DFT results

DFT (PBEsol) predicts that a neutral Si vacancy (V_Si) (next to 5 Si, 3 Ti and 2 W) in Si8Ti3W (C222) (24-atom supercell, referenced to the pure elements) has a formation energy of 2.37 eV.

DFT (r2SCAN) gives the neutral N interstitial (N_i) in CuGaMg3PdY3 (P3) (27-atom supercell, referenced to the pure elements) a formation energy of -2.08 eV.

DFT (LDA) predicts that a neutral Nb vacancy (V_Nb) in Co4NbZr (F-43m) (24-atom supercell, referenced to the pure elements) (remark: doubtful: it includes the strain energy of another functional's geometry) has a formation energy of 1.97 eV.

DFT (r2SCAN) gives a neutral S vacancy (V_S) (next to 3 Cd and 1 Zn) in Cd4S3Te3Zn2 (P1) (24-atom supercell, referenced to the pure elements) a formation energy of 3.26 eV.